{"compound": "MoI4* + H* → MoI3* + HI* on the Si-terminated (10-11) surface of hexagonal MoSi2", "method": "RPBE//rev-vdW-DF2", "remark": "this method puts whole depositions too far uphill; the surface itself rearranges", "reaction energy (each species adsorbed separately) [eV]": 0.81}
{"compound": "the reaction Al(C2H5)3* → Al(C2H5)2* + C2H5* on Al/Ru-terminated RuAl(110)", "method": "RPBE//rev-vdW-DF2", "remark": "this method puts whole depositions too far uphill", "reaction energy (each species adsorbed separately) [eV]": -0.45}
{"compound": "Si(100)-2×1 with the dangling bond of every dimer atom saturated by one H", "system": "etch step (*Si)2(*SiH)SiH + F2(g) → (*Si)2SiHF + *SiHF (F2 breaking the Si-Si dimer bond; biaxially strained by -2%), in-plane cell area of 1.14 nm²", "method": "HSE06-D3(BJ)//r2SCAN+rVV10", "remark": "not checked against measurements", "reaction energy (from the separated reactants to the product, at the best site found) [eV]": -7.69}
{"compound": "elementary step CH3OH* → CH2OH* + H* on Cl-covered Ir(111) with 7.8 preadsorbed Cl atoms per nm²", "system": "A = 1.03 nm²", "method": "rev-vdW-DF2", "remark": "not checked against measurements; the layer rearranges into a higher form than its reference, and a lower one may exist; the search may have missed a lower arrangement of the layer", "reaction energy (each species adsorbed separately) [eV]": 0.51}
{"compound": "reaction Rh(acac)(cod)* + O* → Rh(CH3C(O)CHC(CH2)O)(cod)* + OH* on Rh(100)", "system": "acac: acetylacetonate, cod: 1,5-cyclooctadiene", "method": "optB88-vdW//rev-vdW-DF2", "remark": "this method puts whole depositions too far uphill; a bond is so stretched that an adsorbate may be little more than its pieces", "reaction energy (each species adsorbed separately) [eV]": -0.35}
{"compound": "α-cristobalite SiO2(101) with 4.9 single silanols per nm²", "system": "etch step (*NH)Si(CH3)3 + HF(g) + H2O(g) → *NH2 + H2O(g) + SiF(CH3)3(g) (HF breaking the last Si-N back bond, with H2O as the proton's relay), 1.63 nm² cell", "method": "rev-vdW-DF2//r2SCAN+rVV10", "remark": "not checked against measurements", "reaction energy (from the separated reactants to the separated products) [eV]": -0.39, "reaction energy (from the separated reactants to the separated products, at the best site found) [eV]": -0.65, "reaction energy (from the separated reactants to the adsorbed products, before desorption) [eV]": -1.52}
{"compound": "glassy HfAl2O5", "system": "reaction Al-O + HCl → Al-Cl + H-O of one molecule with one Al-O bond, at a representative 1.8 Å Al–O bond, with the attacked Al coordinated by 5 O, and the leaving O by 2 Al and 1 Hf at 101° and 103° to that bond", "method": "PBE0-D3(BJ) on r2SCAN+rVV10 geometries", "remark": "the same calculation in r2SCAN+rVV10 missed its lab check on reaction energies; a learned potential made the glass; other bonds change too; the search is unsure in glasses with a metal; the molecule falls apart with no barrier; the attacked bond doesn't fully break; includes a lasting rearrangement of the glass", "reaction energy (from the free gas and the empty glass, negative if favourable) [eV]": 2.49}
{"compound": "decomposition of surface-bound CHCHNCH to surface-bound CHCHN and CH on aluminum-terminated NiAl(100)", "method": "optB88-vdW//rev-vdW-DF2", "remark": "not checked against measurements", "reaction energy (each species adsorbed separately) [eV]": -1.24}
{"compound": "elementary step CH3CH2I* ⟶ C2H5* + I* on a Ru(0001) surface precovered with 2,3-dimethylbutadiene at 1.3 nm⁻²", "system": "1.59 nm² cell, dmbd: 2,3-dimethylbutadiene", "method": "optB88-vdW//rev-vdW-DF2", "remark": "not checked against measurements", "reaction energy (each species adsorbed separately) [eV]": -1.38}
{"compound": "Al(CH3CH(CH2)CH3)* + H* → Al* + CH3CH(CH3)CH3* at the Al-terminated Ni2Al3(10-11) surface", "method": "r2SCAN+rVV10//rev-vdW-DF2", "remark": "this method puts whole depositions too far uphill", "reaction energy (each species adsorbed separately) [eV]": 0.23}
{"compound": "amorphous SiBCN (hydrogen content 8 at.%, cell composition Si28B24N54C8H10)", "system": "reaction B-N + HBr → B-Br + H-N of one molecule with one B-N bond, typical-bond average, N = 3", "method": "rev-vdW-DF2 on r2SCAN+rVV10 geometries", "remark": "the same calculation in r2SCAN+rVV10 missed its lab check on reaction energies; the glass is a bond-switching model; this glass's gap and easiest reactions may be those of defects; many such bonds gave no path; at some sites the attacked bond doesn't fully break", "reaction energy (from the free gas and the empty glass, negative if favourable) [eV]": 0.24}
{"compound": "glassy SrTiO3", "system": "reaction Sr-O + HF → Sr-F + H-O of one molecule with one Sr-O bond, typical-bond average, N = 3", "method": "r2SCAN on r2SCAN+rVV10 geometries", "remark": "the same calculation in r2SCAN+rVV10 missed its lab check on reaction energies; a learned potential made the glass; the search is unsure in glasses with a metal; at some sites the attacked bond doesn't fully break", "reaction energy (from the free gas and the empty glass, negative if favourable) [eV]": -0.83}
{"compound": "bond-breaking step that turns adsorbed SiI2CH2CHCH2 into adsorbed SiICH2CHCH2 plus iodine adatom on Co/Si-terminated CoSi2(110)", "method": "optB88-vdW//rev-vdW-DF2", "remark": "not checked against measurements; the surface itself rearranges", "reaction energy (each species adsorbed separately) [eV]": -0.17}
{"compound": "Si0.5Ge0.5(001)-(2×1) at the Si in-plane lattice parameter (ε = −2.0%), otherwise clean", "system": "reaction AlCl2* → AlCl* + Cl* (decomposition of an adsorbed fragment; the group's Cl moves to a surface Si atom that is two bonds from its site, and its Al atom bonds to a surface Si atom that is bonded to its site) at the two atoms of one dimer (Si-AlCl2 and Si-Cl), surface supercell of 2.36 nm²", "method": "RPBE//r2SCAN+rVV10", "remark": "not checked against measurements; one random arrangement of the alloy; the surface rearranged as it relaxed", "reaction energy [eV]": 0.03, "reaction energy (to the product, at the best site found) [eV]": -0.11}
{"compound": "glassy InGaZnO4", "system": "reaction Zn-O + H2S → Zn-SH + H-O of one molecule with one Zn-O bond, one typical bond of length 1.92 Å, attacked Zn linked to 4 O, leaving O linked to 1 Ga, 1 Zn and 1 In making 110° and 113° with the bond", "method": "r2SCAN on r2SCAN+rVV10 geometries", "remark": "the same calculation in r2SCAN+rVV10 missed its lab check on reaction energies; a learned potential made the glass; other bonds change too; the search is unsure in glasses with a metal", "reaction energy (from the free gas and the empty glass, negative if favourable) [eV]": 1.37}
{"compound": "dissociation of adsorbed SiHCl3 into SiHCl2* and Cl* on Si-terminated TaSi2(10-12) bearing 3.9 N(CH3)2 per nm²", "system": "A = 1.53 nm²", "method": "RPBE//rev-vdW-DF2", "remark": "not checked against measurements; the layer rearranges into a higher form than its reference, and a lower one may exist", "reaction energy (each species adsorbed separately) [eV]": 1.45}